Computed values

r2SCAN run on lithium magnesium mercury fluoride LiMg2HgF8 (space group Cmmm) finished: ΔHf = -2.8 eV/atom
r2SCAN+rVV10 run on CaCl2·H2O (space group Pnma) finished: ΔHf = -2.0 eV/atom; vs expt.: CaCl2(H2O)1 (phase not stated): formation enthalpy = -265.1 kcal/mol (single crystal, 298 K)